1. SnCuPd(001) surface (space group I4/mmm), d_slab = 13.5 Å: HSEsol (remark: doubtful: it includes the strain energy of another functional's geometry) specific surface energy 0.97 J/m^2
2. FePt2Zn (space group P4/mmm), (110) surface, 7.8 Å film: DFT-PBEsol specific surface energy 2.21 J/m^2
3. K2NaNbSe4 (space group I-42m), (100) surface, 4.0 Å film: DFT-PBEsol specific surface energy 0.21 J/m^2
4. Al2La8Ge(001) surface (space group C2/m), d_slab = 13.4 Å: DFT-r2SCAN specific surface energy 0.86 J/m^2
5. wurtsalt ZrZnN2(11-20) surface, d_slab = 4.9 Å: DFT-PBEsol specific surface energy 1.67 J/m^2
6. MnP-type RhSb(001) surface, d_slab = 15.8 Å: r2SCAN+SOC (remark: doubtful: it includes the strain energy of another functional's geometry) specific surface energy 0.99 J/m^2
7. CuPtW(100) surface (space group P4/nmm), d_slab = 4.1 Å: BEEF-vdW (remark: doubtful: it includes the strain energy of another functional's geometry) specific surface energy 2.28 J/m^2
8. SnCu8(100) surface (space group I4/mmm), d_slab = 7.8 Å: DFT-PBEsol specific surface energy 1.61 J/m^2
9. PdTa(110) surface (space group P4/mmm), d_slab = 11.8 Å: DFT-HSE06 (remark: doubtful: it includes the strain energy of another functional's geometry) specific surface energy 2.48 J/m^2
10. WB2 (space group R-3m), (10-11) surface, 12.3 Å film: DFT-r2SCAN specific surface energy 2.91 J/m^2
11. Ca3SrGe2(110) surface (space group Pmc21), d_slab = 8.5 Å: HSE12s (remark: doubtful: it includes the strain energy of another functional's geometry) specific surface energy 0.74 J/m^2
12. SnSi8C(11-20) surface (space group R3m), d_slab = 3.8 Å: DFT (LDA) (remark: doubtful: it includes the strain energy of another functional's geometry) specific surface energy 0.82 J/m^2
13. In3RuY2(10-10) surface (space group P63/mmc), d_slab = 10.0 Å: DFT (LDA) (remark: doubtful: it includes the strain energy of another functional's geometry) specific surface energy 1.22 J/m^2
14. Sc4Ni5Zn (space group P4/mmm), (110) surface, 4.4 Å film: DFT-PBEsol specific surface energy 1.36 J/m^2
15. Pd2Se3(010) surface (space group Pbcn), d_slab = 6.5 Å: DFT-HSE06 (remark: doubtful: it includes the strain energy of another functional's geometry) specific surface energy 0.50 J/m^2
16. Al2Mo2Ti(100) surface (space group P4/mbm), d_slab = 6.7 Å: SevenNet-0 (machine-learned potential) specific surface energy 1.77 J/m^2